Calculated properties

When RuPt₂AgAl₂ (P4̄m2, #115) is calculated with LDA (remark: doubtful: it includes the strain energy of another functional's geometry), the ΔH_f is -0.12 eV per atom.

When Ti₃NiN (Cmcm, #63) is calculated with PBEsol+DMFT, the largest paramagnetic-state d-shell local moment at long times is 0.126 μB, the highest instantaneous on-site magnetic moment of the d electrons is 1.591 μB and the ratio of the quasiparticle effective mass to the band mass is 1.227.

We ran PET-OMAD-S (machine-learned potential) on MgTiIrTl (F4̄3m, #216) and found that its ΔH_f is -0.15 eV per atom.

We ran TM on Pd₂CuAl (P4/mmm, #123) and found that its ΔH_f is -0.60 eV per atom.

We ran AM05 on MnCo₂Al (Fm3̄m, #225) (+2.4% biaxial strain in the (111) plane) and found that its density of electronic states g(E) within roughly 0.2 eV on either side of the Fermi level is 0.601 states/eV per atom, its mean Fermi velocity ⟨v_F⟩ is 1.544 10⁵ m/s, its degree of spin polarisation around E_F is 71.31 %, its maximum site-projected spin moment is 2.662 μB, its strain energy E_s is 17.86 meV atom⁻¹ and its mean in-plane normal stress in the tension-positive convention is 10.57 GPa.

When Ni4Zn3Al (I4/mmm) (on the lattice of Pt4Zn3Al) is calculated with r2SCAN, the density of electronic states g(E) within roughly 0.2 eV on either side of the Fermi level is 0.424 states/eV per atom.

When K2Pt3Te4 (Fmmm) is calculated with r2SCAN+rVV10+SOC (remark: doubtful: it relaxed to a cell whose proportions differ from the given one's by over 8%), the atomic volume is 29.2 Å³ per atom.

We ran PBEsol on ZrNbRuC (P6₃mc, #186) and found that its intrinsic resistivity at 300 K is 62.2 μΩ-cm.

When Pb₃SnSe₂S₂ (C2/m, #12) is calculated with r2SCAN+rVV10, the atomic volume is 27.0 Å³ per atom.

We ran r2SCAN on MgTi2Rh3 (P4/mmm) and found that its density of electronic states g(E) within roughly 0.2 eV on either side of the Fermi level is 0.695 states/eV per atom, its direction-averaged ω_p is 3.478 eV, its intraband plasma energy for polarisation parallel to the basal plane is 4.014 eV, its ω_p ∥ c is 2.018 eV, its ⟨ρλ⟩ (orientational average) is 14.83 10⁻¹⁶ Ω m² and its basal-plane ρλ is 11.09 10⁻¹⁶ Ω m².

When PtAg3 (Pm-3m) is calculated with r2SCAN+SOC, the mean Fermi velocity ⟨v_F⟩ is 8.572 10⁵ m/s.

We ran EAM (force field) on MgZr₃Ti₂ (P4/mmm, #123) (remark: without LO-TO splitting) and found that its highest Γ-point phonon frequency is 287 1/cm.

When Zr5C (R-3m) is calculated with PET-OMAD-S (machine-learned potential) (remark: without LO-TO splitting), the highest Γ-point phonon frequency is 597 1/cm.

When AuGeAs (R3m, #160) is calculated with OFR2, the m_h* (harmonic average over directions) is 0.218 m_e.

When RbRhO2 (R-3m) is calculated with PBEsol (remark: doubtful), the CBM effective mass is 1.64 m_e.

When NbIr5Al4 (P4/mmm) is calculated with r2SCAN, the atomic volume is 13.9 Å³ per atom.

We ran B1WC on CdZnO₂ (I4̄2d, #122) and found that its computed minimum direct band gap is 1.222 eV.

We ran r2SCAN on Sr₅AsP₇ (Cm, #8) and found that its mass density is 3.550 g/cm^3, its mean NN distance is 2.528 Å, its lattice parameter a is 7.291 Å, its unit-cell parameter b is 12.49 Å, its lattice constant c is 7.883 Å and its conventional unit cell angle β is 108.1 degrees.

When beta-gallium oxide (C2/m, #12) (+3% biaxial strain in the (010) plane) is calculated with PBEsol, the strain energy E_s is 19.76 meV atom⁻¹ and the mean in-plane normal stress in the tension-positive convention is 9.643 GPa.

When GaAlNP (P3m1, #156) (-2.25% uniaxial strain along [11-20]) is calculated with HSE06, the strain energy E_s is 3.731 meV atom⁻¹ and the stress along the uniaxial loading direction (positive for tension) is -3.556 GPa.

We ran mTASK on YLiSe₂ (P3̄m1, #164) and found that its CBM effective mass is 0.55 m_e.

We ran HISS on La6As3P (Cm) (+1.5% uniaxial strain along [100], other dimensions held) and found that its computed E_gap is 0.00 eV.

When Sc₆Sn₂C (P3̄m1, #164) (on the lattice of Sc6Sn2O) is calculated with PBEsol, the basal-plane resistivity due to electron-phonon scattering at 300 K is 59.10 μΩ-cm, the c-axis resistivity due to electron-phonon scattering at 300 K is 102.0 μΩ-cm, the electron-phonon coupling strength λ is 0.459 and the electron mean free path λ (300 K) is 2.465 nm.

We ran PET-MAD-S 1.6 (machine-learned potential) on CdZnSi₂As₄ (I4̄, #82) (-1% biaxial strain in the (100) plane) and found that its strain energy E_s is 1.497 meV atom⁻¹ and its mean in-plane normal stress in the tension-positive convention is -1.062 GPa.

When ZnScZr2 (P4mm) is calculated with PBEsol, the intrinsic resistivity at 300 K is 96.7 μΩ-cm.

We ran r2SCAN+SOC on Pb2CdSnTe4 (P4mm) and found that its ΔH_f is -0.36 eV per atom.

When SnTaSbO₆ (C2, #5) is calculated with HSE06, the m_h* (harmonic average over directions) is 1.268 m_e and the mixing energy relative to SnSb₂O₆ and SnTa₂O₆ in the C2/c structure is -14.32 meV atom⁻¹.

When MoSbBi (I4/mmm, #139) is calculated with N12, the density of electronic states g(E) within roughly 0.2 eV on either side of the Fermi level is 0.563 states/eV per atom.

When Ir₃Si (P4/mmm, #123) is calculated with LDA, the atomic volume is 13.3 Å³ per atom.

When bismuth niobate (C2/c, #15) is calculated with PBEsol, the static relative permittivity is 50.8. Experiment gives BiNbO4 (Pnna) a static permittivity of 41.5 (ceramic, microwave, with 0.4 wt% B2O3 sintering aid, sintered 960 C).

We ran HSE06 on GeBi2Te4 (R-3m) (-1.5% uniaxial strain along [1-100]) and found that its computed minimum direct band gap is 1.057 eV. As measured, unstrained GeBi2Te4 (R-3m) has a band gap of 0.2 eV (0 K).

We ran HSE06+D3(BJ) on BiSc₃Se₆ (Pm, #6) and found that its computed E_gap is 1.75 eV.